Computed values

compound	space group	method	result
Ag4K3F12	Im-3	r²SCAN	interband contribution to ε2 at 3 eV 0.22; interband contribution to ε2 at 5 eV 0.07
ZnNi3La2P4	P-4m2	r²SCAN	interband contribution to ε2 at 0.5 eV 57; interband contribution to ε2 at 0.75 eV 38; interband contribution to ε2 at 1 eV 23; interband contribution to ε2 at 1.25 eV 16; interband contribution to ε2 at 1.5 eV 14; interband contribution to ε2 at 2 eV 17
FeLa3	P-1	r²SCAN	interband contribution to ε2 at 3 eV 14; interband contribution to ε2 at 5 eV 5.0
Zn2Pd8Y	C2/m	r²SCAN	interband contribution to ε2 at 3 eV 12; interband contribution to ε2 at 5 eV 5.9
Pd6Ca2BAs	Pmmn	r²SCAN	interband contribution to ε2 at 0.5 eV 69; interband contribution to ε2 at 0.75 eV 54; interband contribution to ε2 at 1 eV 28; interband contribution to ε2 at 1.25 eV 21; interband contribution to ε2 at 1.5 eV 17; interband contribution to ε2 at 2 eV 12
Ga2Rh4NiMg	P4/mmm	r²SCAN	interband contribution to ε2 at 3 eV 14; interband contribution to ε2 at 5 eV 5.1
ZnPd4MgSc2	R-3m	r²SCAN	interband contribution to ε2 at 3 eV 8.2; interband contribution to ε2 at 5 eV 8.6
GeP3	Pmm2	r²SCAN	interband contribution to ε2 at 0.5 eV 40; interband contribution to ε2 at 0.75 eV 16; interband contribution to ε2 at 1 eV 8.4; interband contribution to ε2 at 1.25 eV 11; interband contribution to ε2 at 1.5 eV 16; interband contribution to ε2 at 2 eV 25
Ga7PdCa2	P-4m2	r²SCAN	interband contribution to ε2 at 3 eV 17; interband contribution to ε2 at 5 eV 7.0
NiSc3C4	Immm	r²SCAN	interband contribution to ε2 at 0.5 eV 22; interband contribution to ε2 at 0.75 eV 20; interband contribution to ε2 at 1 eV 27; interband contribution to ε2 at 1.25 eV 36; interband contribution to ε2 at 1.5 eV 20; interband contribution to ε2 at 2 eV 11
Ti4CoNi	P4/mmm	r²SCAN	interband contribution to ε2 at 0.5 eV 58; interband contribution to ε2 at 0.75 eV 45; interband contribution to ε2 at 1 eV 35; interband contribution to ε2 at 1.25 eV 36; interband contribution to ε2 at 1.5 eV 33; interband contribution to ε2 at 2 eV 26
Al3Au4Y2	Cmce	r²SCAN	interband contribution to ε2 at 0.5 eV 100; interband contribution to ε2 at 0.75 eV 75; interband contribution to ε2 at 1 eV 56; interband contribution to ε2 at 1.25 eV 42; interband contribution to ε2 at 1.5 eV 28; interband contribution to ε2 at 2 eV 15
FeMnAs	P-62m	r²SCAN	interband contribution to ε2 at 3 eV 12; interband contribution to ε2 at 5 eV 9.1
CaAuGa4	Cmcm	r²SCAN	interband contribution to ε2 at 3 eV 14; interband contribution to ε2 at 5 eV 4.7
Ni2YSi3	I4/mmm	r²SCAN	interband contribution to ε2 at 3 eV 13; interband contribution to ε2 at 5 eV 8.7
AlGaRh2Ni2Ti2	P-4m2	r²SCAN	interband contribution to ε2 at 3 eV 20; interband contribution to ε2 at 5 eV 10